Relaxed structures from a DFT study of H on As's site in Al2SbAs (P-4m2)

They can include metastable forms and reference structures, such as a clean host or a free molecule. Learned potentials proposed many of the starting structures, and made any amorphous part.

A periodic cell (Al24As11HSb12, charge -3, atomic moments summing to 0.3 μB), relaxed in r2SCAN+rVV10:
48
Lattice="-4.1789 -8.3578 -5.9181 4.1789 -8.3578 5.9181 -8.3578 4.1789 5.9181" pbc="T T T"
Sb -4.155 -8.173 -5.734
Al -3.892 -6.054 -3.882
As -6.281 -6.207 -2.893
H -2.585 -7.384 -2.763
Al -2.09 -4.672 -2.34
Al -2.164 -8.512 -1.663
Al -2.05 -12.609 -1.601
Al -6.262 -8.327 -1.597
Al -6.305 -4.142 -1.45
Sb -3.992 -4.212 -0.162
Sb -0.162 -4.173 -0.175
Sb -4.152 -12.553 0.02
Sb -0.004 -12.557 0.029
Sb -4.186 -8.372 0.047
Sb -8.346 -8.302 0.024
Sb -8.402 -3.968 0.206
Al 0.007 -6.178 1.519
Al -4.123 -2.186 1.546
Al 0.005 -2.12 1.498
Al -4.168 -10.453 1.639
Al 0.021 -10.406 1.555
Al -8.342 -6.198 1.614
Al -4.159 -6.193 1.555
Al -8.575 -1.84 2.001
As -10.459 -6.405 2.917
As -2.064 -6.24 2.946
As -2.048 -2.07 2.942
As -6.201 -2.047 2.927
As -6.253 -10.427 3.015
As -2.068 -10.443 2.99
As -6.232 -6.233 2.967
Al -2.07 -8.335 4.326
Al -6.249 -4.114 4.299
Al -2.058 -4.15 4.307
Al -6.279 -12.496 4.446
Al 2.186 -8.402 4.362
Al -6.245 -8.308 4.374
Al -6.282 0.011 4.351
Sb 0.039 -8.371 5.933
Sb -8.399 -4.128 5.852
Sb -4.151 -4.121 5.917
Sb -4.129 -8.33 5.956
Al -4.174 -6.21 7.518
Al -4.155 -2.045 7.542
Al 0.005 -6.278 7.571
As -6.254 -6.317 8.867
As -2.094 -6.215 8.942
As -6.267 -2.143 8.863

A periodic cell (Al24As11HSb12), relaxed in r2SCAN+rVV10:
48
Lattice="-4.1789 -8.3578 -5.9181 4.1789 -8.3578 5.9181 -8.3578 4.1789 5.9181" pbc="T T T"
Sb -4.18 -8.195 -5.72
Al -4.069 -6.047 -3.896
As -6.371 -6.21 -2.892
Al -2.309 -4.617 -2.123
Al -2.111 -12.675 -1.581
Al -6.362 -8.357 -1.646
Al -6.36 -4.137 -1.5
Al -2.21 -8.863 -1.417
Sb -0.221 -4.236 -0.236
Sb -4.135 -4.203 -0.108
Sb -0.028 -12.574 0.036
Sb -4.303 -8.369 0.01
Sb -8.437 -4.062 0.152
Al -0.039 -6.217 1.508
Al -0.074 -2.153 1.452
Al -4.095 -2.13 1.52
Al -4.221 -10.475 1.62
Al -0.03 -10.433 1.558
Al -8.335 -6.246 1.605
Al -4.188 -6.227 1.559
Al -8.155 -1.92 1.675
As -10.499 -6.458 2.85
H -9.285 -1.532 2.826
As 2.058 -10.539 2.94
As 2.046 -6.363 2.918
As -2.097 -6.261 2.914
As -2.067 -2.108 2.935
As -6.299 -10.449 2.998
As -2.119 -10.442 2.956
As -6.253 -6.289 2.965
As -6.094 -2.082 2.973
Al -2.079 -8.34 4.279
Al -6.248 -4.185 4.282
Al -2.114 -4.187 4.3
Al -6.313 0.009 4.336
Al -6.33 -12.501 4.422
Al -6.283 -8.365 4.365
Al 2.113 -8.412 4.387
Sb -8.393 -4.157 5.82
Sb -4.141 -8.291 5.896
Sb -0.019 -8.346 5.925
Sb -4.193 -4.155 5.921
Sb -0.035 -4.192 5.919
Sb -4.227 0.025 5.937
Al -0.059 -6.256 7.541
Al -4.2 -6.231 7.526
Al -4.197 -2.073 7.521
As -2.132 -6.223 8.936

A periodic cell (Al48As23HSb24, charge +2), relaxed in r2SCAN+rVV10:
96
Lattice="0 8.3578 11.8363 8.3578 -12.5367 0 8.3578 12.5367 0" pbc="T T T"
Sb 8.328 4.21 0.015
Sb 4.087 4.072 0.167
Al 7.714 -10.41 1.237
Al 4.221 -2.126 1.549
Al 8.285 -6.184 1.617
Al 8.354 -2.056 1.586
Al 12.529 -2.087 1.57
Al 8.324 2.107 1.582
Al 12.395 2.104 1.571
Al 4.197 6.275 1.605
Al 8.351 6.301 1.599
Al 12.495 6.285 1.585
Al 8.341 10.441 1.619
Al 4.204 1.889 1.725
As 10.421 -6.093 2.915
As 10.447 -2.012 2.933
As 10.484 10.432 2.895
As 6.249 10.454 2.946
As 6.215 -6.213 2.961
As 6.274 -2.069 2.955
H 2.887 1.31 2.957
As 6.281 2.077 3.017
As 10.373 2.133 2.98
As 14.449 2.119 3.004
As 6.267 6.295 2.967
As 10.429 6.303 2.965
Al 2.301 -0.024 4.185
Al 6.254 -4.135 4.335
Al 10.432 -4.035 4.342
Al 10.475 0.046 4.323
Al 14.634 -0.013 4.309
Al 6.287 4.208 4.309
Al 10.416 4.224 4.332
Al 14.547 4.256 4.304
Al 6.261 8.38 4.328
Al 10.446 8.381 4.331
Al 6.342 -0.015 4.357
Al 2.047 4.826 4.692
Sb 8.477 12.648 5.745
Sb 8.342 -4.143 5.925
Sb 4.242 0.016 5.926
Sb 8.417 0.008 5.944
Sb 12.566 0.023 5.918
Sb 4.212 4.189 5.928
Sb 8.342 4.205 5.941
Sb 12.499 4.2 5.936
Sb 16.607 4.18 5.943
Sb 4.17 8.391 5.915
Sb 8.351 8.4 5.912
Sb 12.529 8.388 5.923
Al 8.39 10.543 7.432
Al 8.324 -6.22 7.53
Al 8.354 -2.069 7.534
Al 4.147 2.094 7.531
Al 8.367 2.101 7.521
Al 12.531 2.1 7.524
Al 4.173 6.319 7.527
Al 8.348 6.31 7.512
Al 12.511 6.299 7.516
Al 4.187 10.477 7.512
Al 12.526 10.462 7.526
Al 8.348 14.6 7.525
As 6.291 10.517 8.839
As 6.263 -2.053 8.89
As 10.452 -2.067 8.877
As 6.258 2.129 8.856
As 10.45 2.086 8.903
As 2.068 6.289 8.87
As 6.259 6.307 8.874
As 10.43 6.284 8.878
As 14.598 6.283 8.883
As 10.43 10.487 8.859
As 6.245 14.601 8.903
As 10.424 14.648 8.879
Al 6.218 0.052 10.223
Al 2.074 4.204 10.237
Al 6.269 4.211 10.224
Al 10.445 4.191 10.239
Al 14.626 4.182 10.234
Al 2.101 8.391 10.216
Al 6.294 8.419 10.199
Al 10.423 8.385 10.213
Al 14.597 8.38 10.227
Al 10.405 12.557 10.237
Al 10.458 -0.011 10.261
Al 6.201 12.518 10.319
Sb 8.339 0.108 11.827
Sb 4.179 4.16 11.797
Sb 8.352 4.22 11.822
Sb 12.536 4.166 11.823
Sb 4.193 8.324 11.8
Sb 8.35 8.383 11.825
Sb 12.509 8.368 11.818
Sb 12.495 12.555 11.828
Sb 8.353 16.74 11.832
Sb 8.368 20.867 11.828

A periodic cell (Al48As23HSb24), relaxed in r2SCAN+rVV10:
96
Lattice="0 8.3578 11.8363 8.3578 -12.5367 0 8.3578 12.5367 0" pbc="T T T"
Sb 4.173 -4.159 0.001
Sb 8.457 -8.627 0.23
Sb 4.084 0.147 0.169
Al 4.244 6.33 1.538
Al 8.311 10.382 1.521
Al 8.377 -6.36 1.574
Al 4.129 -2.065 1.609
Al 8.337 -2.138 1.575
Al 12.534 -2.074 1.569
Al 8.409 2.075 1.574
Al 12.559 2.076 1.584
Al 8.383 6.245 1.579
Al 12.552 6.271 1.591
Al 4.294 2.348 1.714
Al 8.543 -10.822 1.976
As 10.511 -6.225 2.888
As 6.246 -2.097 2.939
As 10.437 -2.098 2.925
H 3.125 3.06 2.937
As 6.299 6.271 2.949
As 6.248 10.436 2.944
As 10.368 10.421 2.917
As 6.287 -6.293 2.951
As 14.612 2.022 2.979
As 6.366 2.117 3
As 10.47 2.078 2.958
As 10.46 6.257 2.956
Al 10.073 12.71 3.929
Al 2.393 4.23 4.177
Al 6.269 -4.192 4.298
Al 10.468 -4.168 4.308
Al 6.188 -0.009 4.315
Al 10.384 -0.02 4.308
Al 14.675 4.133 4.298
Al 10.491 4.171 4.328
Al 6.27 8.359 4.312
Al 10.424 8.356 4.31
Al 14.536 -0.037 4.362
Al 6.365 4.209 4.351
Sb 3.924 0.087 5.657
Sb 0.184 4.092 5.725
Sb 8.37 -4.193 5.884
Sb 8.287 -0.017 5.905
Sb 12.444 -0.036 5.936
Sb 12.593 4.166 5.917
Sb 4.185 8.346 5.914
Sb 8.347 8.333 5.92
Sb 12.531 8.371 5.889
Sb 8.303 12.486 5.899
Sb 4.298 4.176 5.97
Sb 8.424 4.177 5.967
Al 8.436 -6.33 7.411
Al 12.467 10.544 7.375
Al 8.395 14.607 7.436
Al 8.345 -2.108 7.502
Al 4.203 2.004 7.472
Al 8.355 2.056 7.528
Al 12.518 2.064 7.512
Al 4.195 6.285 7.539
Al 12.548 6.274 7.488
Al 4.147 10.423 7.531
Al 8.342 10.419 7.513
Al 8.348 6.277 7.554
As 6.218 -2.066 8.805
As 14.681 6.245 8.789
As 10.447 10.45 8.845
As 6.296 14.631 8.807
As 10.47 14.616 8.837
As 10.42 -2.113 8.896
As 6.283 2.003 8.913
As 10.433 2.047 8.906
As 2.102 6.267 8.881
As 6.252 6.289 8.942
As 10.46 6.263 8.874
As 6.248 10.431 8.881
Al 6.253 4.141 10.232
Al 2.101 4.158 10.218
Al 10.438 4.163 10.231
Al 14.639 4.174 10.173
Al 10.444 8.359 10.218
Al 14.606 8.358 10.155
Al 6.329 12.549 10.186
Al 10.486 12.535 10.212
Al 6.373 -0.096 10.338
Al 10.415 -0.042 10.297
Al 2.058 8.356 10.287
Al 6.194 8.399 10.335
Sb 8.349 4.107 11.824
Sb 12.56 4.224 11.778
Sb 8.353 8.328 11.83
Sb 16.648 8.326 11.813
Sb 12.539 8.363 11.796
Sb 8.399 12.517 11.811
Sb 12.569 12.534 11.831
Sb 4.233 12.611 11.769
Sb 8.349 16.654 11.781

A periodic cell (Al48As23HSb24, charge -2), relaxed in r2SCAN+rVV10:
96
Lattice="0 8.3578 11.8363 8.3578 -12.5367 0 8.3578 12.5367 0" pbc="T T T"
Sb 4.179 -4.164 -0.001
Sb 12.563 0.016 0
Sb 0.062 0.206 0.208
Sb 4.115 0.198 0.226
Al 8.376 -6.275 1.527
Al 4.176 6.28 1.533
Al 4.168 -2.058 1.594
Al 8.356 -2.091 1.577
Al 12.548 -2.082 1.589
Al 8.39 2.107 1.601
Al 12.567 2.103 1.614
Al 8.348 6.277 1.591
Al 12.561 6.269 1.596
Al 8.366 10.481 1.575
Al 8.591 -10.199 2.027
Al 4.033 2.36 1.99
As 10.456 -6.335 2.884
As 10.448 -2.127 2.945
As 10.451 6.193 2.945
As 6.259 6.263 2.949
As 6.295 -6.281 2.951
As 6.272 -2.087 2.954
As 6.348 2.115 2.972
As 10.472 2.067 2.971
As 14.614 2.095 2.993
As 10.439 10.261 2.954
As 6.275 10.45 2.961
H 1.62 0.947 3.177
Al 2.101 3.69 3.538
Al 10.456 -4.264 4.274
Al 6.29 -4.19 4.306
Al 6.265 0.021 4.308
Al 10.438 -0.036 4.321
Al 14.611 0.006 4.34
Al 10.447 8.235 4.343
Al 6.261 8.349 4.312
Al 10.351 12.325 4.28
Al 10.457 4.145 4.353
Al 6.248 4.178 4.364
Al 14.672 4.17 4.37
Sb 0.208 4.132 5.725
Sb 3.99 4.153 5.71
Sb 4.126 0.011 5.85
Sb 8.382 -4.216 5.905
Sb 8.347 -0.02 5.925
Sb 12.516 -0.02 5.937
Sb 8.353 4.194 5.948
Sb 12.561 4.205 5.947
Sb 4.169 8.325 5.908
Sb 8.348 8.336 5.927
Sb 12.555 8.341 5.914
Sb 8.328 12.493 5.96
Al 8.414 -6.363 7.448
Al 4.153 2.153 7.407
Al 4.136 6.178 7.446
Al 8.373 14.681 7.436
Al 8.378 -2.121 7.515
Al 8.354 2.084 7.515
Al 12.538 2.093 7.515
Al 4.157 10.413 7.525
Al 8.329 10.414 7.547
Al 12.539 10.461 7.479
Al 8.331 6.278 7.56
Al 12.577 6.289 7.558
As 6.228 2.095 8.82
As 6.295 14.635 8.838
As 10.452 14.637 8.841
As 6.273 -2.098 8.863
As 10.445 -2.101 8.913
As 10.447 2.088 8.88
As 2.097 6.3 8.902
As 6.202 6.292 8.89
As 10.454 6.29 8.888
As 14.704 6.301 8.889
As 6.238 10.416 8.907
As 10.453 10.452 8.869
Al 6.284 0.013 10.203
Al 2.097 4.183 10.22
Al 6.238 4.176 10.199
Al 10.448 4.187 10.235
Al 14.646 4.186 10.204
Al 6.263 12.547 10.217
Al 10.459 12.559 10.224
Al 10.438 0.009 10.277
Al 10.458 8.373 10.253
Al 14.733 8.401 10.325
Al 2.092 8.377 10.352
Al 6.156 8.376 10.35
Sb 8.327 -0.047 11.828
Sb 8.332 4.192 11.792
Sb 12.559 4.209 11.8
Sb 8.348 8.373 11.832
Sb 4.206 12.514 11.825
Sb 8.364 12.549 11.815
Sb 12.554 12.541 11.82
Sb 8.361 16.732 11.82

A periodic cell (Al48As23HSb24, charge -1, atomic moments summing to 0.4 μB), relaxed in r2SCAN+rVV10:
96
Lattice="0 8.3578 11.8363 8.3578 -12.5367 0 8.3578 12.5367 0" pbc="T T T"
Sb 8.367 -12.395 0.141
Sb 4.142 0.079 0.099
Sb 8.415 -8.569 0.168
Al 8.361 -6.324 1.541
Al 8.334 10.448 1.537
Al 4.146 -2.088 1.601
Al 8.342 -2.112 1.563
Al 12.532 -2.086 1.581
Al 8.458 2.079 1.563
Al 12.611 2.085 1.602
Al 4.381 2.245 1.646
Al 4.184 6.283 1.556
Al 8.359 6.256 1.574
Al 12.545 6.264 1.591
Al 0.357 2.013 2.219
H 3.249 2.767 2.777
As 6.277 -6.294 2.949
As 10.448 -6.311 2.901
As 6.258 -2.105 2.939
As 10.429 -2.12 2.933
As 10.443 6.24 2.947
As 6.27 6.262 2.939
As 6.256 10.442 2.949
As 10.397 10.395 2.93
As 6.435 2.099 2.972
As 10.512 2.074 2.959
As 14.654 2.071 3.014
Al 1.992 3.893 3.903
Al 1.814 0.129 3.994
Al 6.265 -4.2 4.301
Al 10.446 -4.229 4.288
Al 6.221 -0.007 4.302
Al 10.405 -0.03 4.307
Al 6.257 4.184 4.335
Al 10.436 4.165 4.333
Al 10.434 8.33 4.311
Al 6.259 8.352 4.303
Al 14.572 -0.016 4.354
Al 14.619 4.161 4.36
Sb 3.984 0.047 5.695
Sb 4.035 4.113 5.75
Sb 0.076 4.172 5.834
Sb 8.359 -4.198 5.894
Sb 8.309 -0.022 5.906
Sb 12.475 -0.038 5.928
Sb 8.342 4.181 5.939
Sb 12.52 4.186 5.945
Sb 4.168 8.341 5.899
Sb 8.347 8.338 5.909
Sb 12.533 8.361 5.9
Sb 8.328 12.505 5.908
Al 4.173 2.058 7.413
Al 4.119 6.199 7.427
Al 12.498 10.519 7.405
Al 8.361 14.636 7.449
Al 8.381 -6.296 7.488
Al 8.354 -2.11 7.506
Al 8.344 2.069 7.513
Al 12.508 2.066 7.511
Al 8.335 6.271 7.531
Al 12.549 6.29 7.527
Al 4.147 10.415 7.527
Al 8.35 10.427 7.505
As 6.24 -2.073 8.831
As 10.453 10.454 8.846
As 6.274 14.633 8.822
As 10.459 14.62 8.825
As 10.425 -2.111 8.902
As 6.25 2.032 8.863
As 10.423 2.062 8.894
As 6.201 6.249 8.851
As 2.09 6.276 8.889
As 10.444 6.271 8.872
As 14.657 6.296 8.881
As 6.255 10.422 8.867
Al 6.233 4.147 10.198
Al 2.083 4.16 10.213
Al 10.429 4.171 10.23
Al 14.622 4.177 10.2
Al 10.458 8.364 10.22
Al 6.314 12.545 10.181
Al 10.484 12.546 10.208
Al 6.349 -0.052 10.295
Al 10.414 -0.027 10.29
Al 6.208 8.348 10.262
Al 2.049 8.362 10.31
Al 14.676 8.406 10.27
Sb 8.322 4.148 11.802
Sb 4.163 4.182 11.826
Sb 12.536 4.197 11.803
Sb 8.354 8.344 11.8
Sb 12.546 8.362 11.821
Sb 8.395 12.526 11.8
Sb 12.566 12.53 11.829
Sb 4.238 12.578 11.763
Sb 8.342 16.698 11.802

A periodic cell (Al48As23HSb24, charge +1, atomic moments summing to 0.3 μB), relaxed in r2SCAN+rVV10:
96
Lattice="0 8.3578 11.8363 8.3578 -12.5367 0 8.3578 12.5367 0" pbc="T T T"
Sb 8.35 -8.379 0.021
Sb 4.17 -4.17 0.003
Sb 16.702 0.043 0.078
Sb 4.099 0.109 0.157
Al 8.34 -6.266 1.572
Al 4.202 -2.087 1.605
Al 8.36 -2.101 1.582
Al 12.517 -2.09 1.578
Al 8.373 2.09 1.58
Al 12.473 2.087 1.576
Al 4.205 6.308 1.557
Al 8.354 6.265 1.592
Al 12.535 6.268 1.593
Al 8.299 10.432 1.586
Al 8.235 -10.401 1.709
Al 4.273 2.291 1.707
As 10.461 -6.288 2.885
As 10.439 -2.121 2.949
H 3.046 2.831 2.898
As 10.443 6.2 2.95
As 10.425 10.287 2.91
As 6.262 -6.278 2.954
As 6.278 -2.108 2.961
As 6.341 2.112 3.007
As 10.421 2.063 2.972
As 14.503 2.087 2.992
As 6.27 6.263 2.955
As 6.233 10.426 2.96
Al 2.197 4.079 4.079
Al 6.266 -4.199 4.321
Al 10.447 -4.218 4.306
Al 6.297 -0.02 4.299
Al 10.428 -0.036 4.319
Al 14.556 -0.025 4.301
Al 10.447 4.143 4.346
Al 14.61 4.181 4.333
Al 10.434 8.236 4.347
Al 6.254 8.341 4.324
Al 6.307 4.203 4.361
Al 10.401 11.977 4.619
Sb 0.098 4.118 5.773
Sb 8.361 -4.203 5.9
Sb 4.21 0.011 5.907
Sb 8.351 -0.025 5.931
Sb 12.504 -0.023 5.931
Sb 4.156 4.161 5.864
Sb 12.54 4.185 5.943
Sb 4.165 8.338 5.91
Sb 8.339 8.334 5.925
Sb 12.536 8.338 5.915
Sb 8.262 12.524 5.941
Sb 8.374 4.193 5.968
Al 8.403 -6.317 7.456
Al 8.358 -2.122 7.516
Al 4.158 2.111 7.511
Al 8.352 2.075 7.519
Al 12.525 2.078 7.512
Al 4.147 6.253 7.503
Al 12.538 6.27 7.538
Al 4.154 10.421 7.519
Al 8.325 10.404 7.541
Al 12.536 10.42 7.519
Al 8.379 14.655 7.49
Al 8.327 6.28 7.565
As 14.668 6.248 8.846
As 6.28 14.623 8.841
As 6.27 -2.105 8.88
As 10.434 -2.107 8.895
As 6.252 2.077 8.867
As 10.438 2.073 8.884
As 2.084 6.278 8.899
As 6.211 6.28 8.914
As 10.437 6.27 8.887
As 6.234 10.426 8.896
As 10.436 10.454 8.867
As 10.442 14.631 8.875
Al 6.264 -0.014 10.239
Al 10.429 -0.016 10.248
Al 2.082 4.184 10.246
Al 6.246 4.168 10.233
Al 10.436 4.171 10.235
Al 14.633 4.171 10.211
Al 14.643 8.34 10.245
Al 10.435 8.358 10.233
Al 6.293 12.538 10.213
Al 10.446 12.541 10.234
Al 2.064 8.371 10.293
Al 6.195 8.375 10.32
Sb 8.342 4.177 11.816
Sb 12.544 4.202 11.797
Sb 8.346 8.35 11.832
Sb 12.53 8.354 11.818
Sb 8.361 12.539 11.828
Sb 12.532 12.541 11.828
Sb 4.196 12.588 11.795
Sb 8.345 16.706 11.827

A periodic cell (Al24As11HSb12, charge +2), relaxed in r2SCAN+rVV10 with forces of up to 0.18 eV/Å left:
48
Lattice="-4.1789 -8.3578 -5.9181 4.1789 -8.3578 5.9181 -8.3578 4.1789 5.9181" pbc="T T T"
As -6.436 -6.244 -2.924
Al -6.305 -8.392 -1.654
Al -2.105 -12.529 -1.608
Al -6.347 -4.11 -1.632
Al -2.025 -8.676 -1.445
Al -2.102 -3.635 -1.292
Sb -4.198 -8.304 -0.083
Sb -8.371 -4.158 0.029
Sb -4.266 -4.199 -0.026
Al -0.598 -14.581 1.261
Al -4.214 -10.414 1.544
Al -8.297 -6.287 1.546
Al -0.082 -10.394 1.621
Al -4.163 -6.274 1.596
Al -0.058 -6.261 1.639
Al -4.208 -2.079 1.572
Al -0.028 -2.079 1.604
Al -8.393 -2.164 1.741
H -9.635 -2.362 2.804
As -6.278 -10.417 2.938
As -2.158 -10.395 2.947
As -10.422 -6.309 2.873
As -2.112 -2.111 2.922
As -6.246 -6.281 2.956
As -2.127 -6.288 2.994
As -6.247 -2.095 2.973
Al -6.239 -12.486 4.303
Al -6.228 -8.365 4.318
Al 2.053 -8.27 4.32
Al -6.203 -4.186 4.296
Al -2.101 -4.175 4.307
Al -6.238 0.009 4.291
Al -2.163 -8.366 4.382
Sb -8.339 -8.261 5.902
Sb -0.033 -8.343 5.916
Sb -4.159 -4.182 5.924
Sb -0.015 -4.154 5.894
Sb -8.278 -4.138 5.917
Sb -8.31 -0.009 5.925
Sb -4.168 -0.02 5.901
Sb -4.235 -8.424 6.033
Al -4.181 -6.262 7.5
Al -0.131 -6.242 7.484
Al -4.188 -2.09 7.5
As -6.302 -6.144 8.818
As -2.148 -6.238 8.907
As -6.281 -2.049 8.853
Sb -4.163 -4.187 11.82

A periodic cell (Al24As11HSb12, charge +2), relaxed in r2SCAN+rVV10:
48
Lattice="-4.1789 -8.3578 -5.9181 4.1789 -8.3578 5.9181 -8.3578 4.1789 5.9181" pbc="T T T"
As -6.142 -6.276 -2.954
Al -6.294 -8.384 -1.631
Al -6.294 -4.185 -1.606
Al -2.079 -12.637 -1.536
Al -2.092 -8.944 -1.232
Al -2.109 -3.616 -1.207
Sb -4.177 -12.551 0.028
Sb -4.251 -8.371 0.029
Sb -12.477 -4.224 0.048
Sb -8.395 -4.214 0.007
Sb -4.265 -4.208 0.056
Al 0.129 -14.638 1.547
Al -4.204 -10.48 1.637
Al -8.339 -6.313 1.567
Al -4.146 -6.298 1.643
Al -8.598 -2.12 1.56
Al -4.309 -2.097 1.649
Al -0.013 -10.454 1.663
Al -0.049 -6.291 1.68
Al -0.059 -2.115 1.663
H -10.363 -2.123 2.133
As -10.439 -6.41 2.937
As -6.27 -6.287 2.94
As -6.294 -10.466 2.98
As -2.102 -10.452 2.989
As -2.109 -6.307 3.034
As -6.468 -2.112 2.967
As -2.163 -2.131 2.979
Al -6.265 -12.582 4.294
Al -6.257 -8.356 4.297
Al -6.274 -4.206 4.292
Al -6.287 -0.015 4.292
Al -2.094 -8.4 4.386
Al 2.106 -8.305 4.386
Al -2.097 -4.198 4.36
Sb -4.201 -4.194 5.913
Sb -4.197 -0.031 5.89
Sb -4.219 -8.375 5.95
Sb 0.006 -8.384 5.962
Sb -8.298 -8.336 5.957
Sb -8.302 -4.181 5.967
Sb -8.317 -0.036 5.973
Al -4.12 -6.274 7.501
Al 0.069 -6.283 7.523
Al -4.178 -2.108 7.501
As -2.045 -6.295 8.863
As -6.227 -6.175 8.863
As -6.262 -2.113 8.882

A periodic cell (Al24As11HSb12), relaxed in r2SCAN+rVV10 with forces of up to 0.12 eV/Å left:
48
Lattice="-4.1789 -8.3578 -5.9181 4.1789 -8.3578 5.9181 -8.3578 4.1789 5.9181" pbc="T T T"
Sb -4.159 -8.187 -5.752
Al -4.061 -6.029 -3.942
As -6.354 -6.209 -2.928
Al -2.307 -4.621 -2.162
Al -6.341 -8.356 -1.681
Al -2.098 -12.672 -1.624
Al -6.341 -4.138 -1.535
Al -2.174 -8.894 -1.429
Sb -0.211 -4.235 -0.271
Sb -4.118 -4.199 -0.139
Sb -0.021 -12.562 -0.006
Sb -4.277 -8.367 -0.03
Sb -8.412 -4.075 0.118
Al -0.059 -2.149 1.415
Al -0.011 -10.428 1.53
Al -4.166 -6.227 1.525
Al -0.026 -6.21 1.482
Al -4.078 -2.127 1.49
Al -4.205 -10.472 1.588
Al -8.309 -6.257 1.571
Al -8.145 -1.943 1.654
As -10.481 -6.458 2.808
H -9.273 -1.585 2.802
As -2.102 -10.442 2.925
As -6.229 -6.295 2.933
As -2.083 -6.263 2.891
As -6.077 -2.089 2.942
As -2.048 -2.107 2.901
As -6.281 -10.452 2.969
Al -6.266 -8.369 4.336
Al -2.07 -8.345 4.258
Al -6.224 -4.191 4.251
Al -2.096 -4.184 4.269
Al -6.297 0.002 4.306
Al -6.308 -12.504 4.392
Al 2.132 -8.41 4.357
Sb -8.364 -4.15 5.796
Sb -4.133 -8.304 5.88
Sb -0.002 -8.344 5.893
Sb -4.172 -4.168 5.892
Sb -0.017 -4.19 5.885
Sb -4.206 0.016 5.903
Al -0.044 -6.254 7.51
Al -4.184 -6.239 7.503
Al -4.178 -2.081 7.489
As -6.285 -6.361 8.831
As -6.294 -2.186 8.803
As -2.114 -6.228 8.909

A periodic cell (Al24As11HSb12, charge -2), relaxed in r2SCAN+rVV10 with forces of up to 0.17 eV/Å left:
48
Lattice="-4.1789 -8.3578 -5.9181 4.1789 -8.3578 5.9181 -8.3578 4.1789 5.9181" pbc="T T T"
Al -4.099 -6.57 -4.112
As -6.354 -6.359 -3.014
Al -2.102 -7.542 -2.504
H -2.131 -5.548 -2.177
Al -6.297 -4.257 -1.689
Al -2.06 -12.488 -1.623
Al -6.258 -8.407 -1.595
Al -2.14 -4.086 -1.483
Sb -3.995 -8.284 -0.261
Sb -0.195 -8.362 -0.232
Sb -8.335 -4.295 -0.062
Sb -4.27 -4.187 0.026
Sb 0.005 -4.235 0.022
Sb -0.016 -12.727 0.103
Al -4.175 -10.367 1.44
Al -0.081 -10.444 1.448
Al -4.234 -6.367 1.531
Al -0.031 -6.408 1.528
Al -8.387 -6.368 1.569
Al -4.175 -2.103 1.601
Al 0.07 -2.14 1.579
Al -8.464 -2.436 1.85
As -6.249 -10.482 2.906
As -2.137 -10.489 2.896
As 1.99 -10.466 2.897
As -2.14 -6.367 2.938
As 2.056 -6.275 2.923
As -2.065 -2.142 2.922
As -6.284 -6.363 2.969
As -10.421 -6.133 2.967
As -6.219 -2.166 2.968
Al -6.278 -12.593 4.294
Al 2.045 -8.377 4.258
Al -6.295 -4.249 4.343
Al -2.115 -4.246 4.263
Al -6.279 -0.084 4.312
Al -2.199 -8.457 4.357
Al -6.305 -8.444 4.371
Sb 4.121 -8.446 5.836
Sb -0.041 -8.391 5.88
Sb -4.184 -4.312 5.917
Sb -0.02 -4.191 5.865
Sb -4.176 -0.114 5.906
Sb -4.264 -8.615 6.065
Al -4.236 -6.409 7.508
Al -0.066 -6.293 7.469
Al -4.195 -2.195 7.5
As -2.137 -6.343 8.863

A periodic cell (Al24As11HSb12, charge -2), relaxed in r2SCAN+rVV10 with forces of up to 0.16 eV/Å left:
48
Lattice="-4.1789 -8.3578 -5.9181 4.1789 -8.3578 5.9181 -8.3578 4.1789 5.9181" pbc="T T T"
Sb -4.213 -8.35 -5.871
Al -3.965 -6.466 -3.88
As -6.306 -6.291 -2.891
H -2.92 -5.194 -2.911
Al -2.171 -7.983 -2.263
Al -2.113 -4.178 -1.849
Al -2.042 -12.542 -1.558
Al -6.24 -8.392 -1.557
Al -6.297 -4.195 -1.518
Sb -0.166 -8.4 -0.191
Sb -4.026 -8.342 -0.136
Sb -4.17 -12.549 0.016
Sb -8.321 -8.4 0.047
Sb -4.111 -4.2 -0.027
Sb 0.012 -12.739 0.144
Sb -8.349 -4.109 0.159
Al -0.045 -10.463 1.499
Al -0.03 -6.377 1.512
Al 0.027 -2.177 1.519
Al -4.151 -10.403 1.561
Al -8.335 -6.295 1.617
Al -4.181 -6.322 1.56
Al -4.134 -2.129 1.598
Al -8.595 -2.169 2.135
As -10.445 -6.278 2.936
As 2.066 -6.26 2.933
As -6.22 -10.459 3.012
As -2.092 -10.475 2.981
As -6.232 -6.319 3.008
As -2.099 -6.337 2.972
As -6.185 -2.137 2.992
As -2.039 -2.126 2.954
Al 2.09 -8.327 4.325
Al -2.068 -4.216 4.304
Al -6.245 -12.555 4.428
Al -6.26 -8.388 4.436
Al -2.153 -8.419 4.409
Al -6.258 -4.206 4.375
Al -6.229 -0.061 4.354
Sb -8.424 -0.089 5.82
Sb -0.001 -8.363 5.947
Sb -4.139 -4.214 5.946
Sb -4.212 -8.512 6.121
Al -4.163 -6.297 7.542
Al -0.005 -6.276 7.559
Al -4.146 -2.125 7.565
As -6.313 -6.17 8.811
As -2.081 -6.283 8.948
